DFT results

formula, space group, case, theory, work function φ [eV]
CaCu2Ga, Pna21, (210) surface, r2SCAN, 3.41